Calculated properties

PdNi2 (C2/c) was studied in PET-OMat-S (machine-learned potential), where its bulk elastic modulus equals 189 GPa.